Computed values

PBEsol ΔSCF on r²SCAN+rVV10 geometries predicts that a surface O atom (bonded to Si, and to Hf of the adsorbate; 0.4 Å below the adsorbate-free surface's top heavy atom) beside the adsorbed product of the step O-H* + Hf(NEtMe)4 → O-Hf(NEtMe)3* + HNEtMe on amorphous SiO$_2$ with 4.1 OH groups/nm² (coverage 0.69 × 10¹⁴ cm⁻²) (remark: its lab check passed, but had no case like this; one small patch, and a learned potential made the glass; the surface is metastable, as it has a lower form; the product may have lower forms) has a core-level O 1s binding energy (from the vacuum level of the adsorbate-free surface, calibrated to one measured line) of 536.77 eV and a core-level O 1s binding-energy shift (relative to the substrate's own line) of -1.40 eV.